We ran PBEsol+D3(BJ) on PbCsCl2Br perovskite (space group P4/mmm, no. 123) (+1.2% biaxial strain in the (100) plane) and found that its volume per atom is 36.7 Å³/atom.
When trigonal ordered WS0.5Se1.5 (space group P3m1, no. 156) is calculated with PBE+D3(BJ), the volume per atom is 19.2 Å³/atom.
When trigonal WSSe (space group P-3m1, no. 164) (-0.75% uniaxial strain along [11-20]) is calculated with PBE+D3(BJ), the volume per atom is 18.5 Å³/atom.
We ran DFT-PBEsol on rhombohedral GaYO3 (space group R-3, no. 148) (R-3 order with 71% unlike pairs) and found that its volume per atom is 11.9 Å³/atom.